Simulation summary

At the a learned potential level, Nb₄TaTe₄ (I4/m, no. 87) (pair: Nb Ta) shows a lowest two-atom swap energy from a machine-learned potential of 0.26 eV and a ML-potential energy of the most stable other small-cell ordering relative to this one of 33 meV per atom. According to a learned potential, C₇Ge₂Nb₆Zr₃ (R3̄m, no. 166) (pair: Nb Zr) has a lowest two-atom swap energy from a machine-learned potential of -0.11 eV and a ML-potential energy of the most stable other small-cell ordering relative to this one of -2 meV per atom. At the a learned potential level, La₂Sb₃Yb₂ (I2₁3, no. 199) (pair: La Yb) shows a lowest two-atom swap energy from a machine-learned potential of -0.29 eV and a ML-potential energy of the most stable other small-cell ordering relative to this one of -28 meV per atom.